Calculated properties

AlHfPdPt (F-43m, cubic)
functional: DFT-r2SCAN
unscreened plasma energy of free electrons: 4.99 eV
lowest plasmon: 13.88 eV
plasmonic quality −ε1/ε2 at 633 nm: 0.38
sunlight absorbed by an opaque piece: 43 %
daylight through a 10 nm film: 46 %
mean interband ε2 from 800 to 2500 nm: 33

chalcopyrite BeGeP₂
functional: DFT-r2SCAN
field gradient Vzz (Be): -0.02 ×10²¹ V/m²
field gradient's asymmetry (Be): 0.00
quadrupole coupling size (Be): 0.026 MHz
highest NQR line (Be): 0.013 MHz
field gradient Vzz (Ge): 0.29 ×10²¹ V/m²
field gradient's asymmetry (Ge): 0.00

Ni6CuSb (P-6m2)
functional: DFT-r2SCAN
resistivity times mean free path along worst axis: 24.7 ×10⁻¹⁶ Ω m²

Mg2Ru5GeB2 (P4/mbm), 99Ru Mössbauer spectrum
functional: DFT-r2SCAN
mean isomer shift against Ru metal: -0.34 mm/s

CaO₃Pt (Cmcm, orthorhombic)
functional: DFT-r2SCAN
r2SCAN gap without the coupling: 1.66 eV

Au₈Mn₂Zn (C2/m, monoclinic)
functional: DFT-r2SCAN
electrons per atom (filled shells, Mn 3d): 5.5
band centre from the Fermi level (filled shells, Mn 3d): -3.62 eV
electrons per atom (filled shells, Au 5d): 9.7
band centre from the Fermi level (filled shells, Au 5d): -4.74 eV
electrons per atom (filled shells, Zn 3d): 10
band centre from the Fermi level (filled shells, Zn 3d): -7.74 eV

C₁₂H₈Ag₂FeN₈ (C2/c, monoclinic)
functional: r2SCAN+rVV10
net moment: 0.0 μB per atom

CuI₃Tl₂ (Pnnm, orthorhombic)
functional: r2SCAN shifted to the HSE06 gap + spin-orbit coupling
refractive index at long wavelengths: 2.52
electronic permittivity: 6.33
refractive index at 589 nm: 2.74
birefringence at long wavelengths: 0.059
birefringence at 589 nm: 0.087
onset of direct absorption at 1 per μm: 2.72 eV